Calculated properties

Crystal, Symmetry, Theory, Remark, Energy of mixing from Au3Sn2Sb2 and Ag3Sn2Sb2 in the C2/m structure [meV/atom]
triclinic AgAu5Sn4Sb4, "P-1, no. 2", GGA-PBEsol, doubtful: a label or description may not fit the structure that was computed, -5.915